Simulation summary

the Mg-Y-Sc compound Mg<sub>14</sub>YSc (P4/mmm, No. 123) was studied in PET-MAD-S 1.6 (machine-learned potential), where its shear modulus (Hill average) equals 14.20 GPa, its Young's modulus (Hill average) equals 37.47 GPa, its elastic constant C11 equals 59.54 GPa, its elastic constant C12 equals 24.07 GPa, its elastic constant C13 equals 36.61 GPa and its elastic constant C33 equals 33.81 GPa. Carbon on the oxygen site (CO) (next to 1 Ir) in barium iridium oxide (Ba<sub>2</sub>IrO<sub>4</sub>) (I4/mmm, No. 139) (1 of 20 replaced) was studied in HISS, where its density of states within about 0.4 eV of the Fermi level equals 0.149 states/eV per atom. Within vdW-DF, a sheet of VPt3S4Se4 (Pm) (2 layers) (remark: doubtful) is found to have an electron affinity of 5.19 eV. The (110) surface of TiPd3Zn2 (P4/mmm) (8.1 Å film) was studied in AM05 (remark: doubtful: it includes the strain energy of another functional's geometry), where its surface energy equals 1.94 J/m².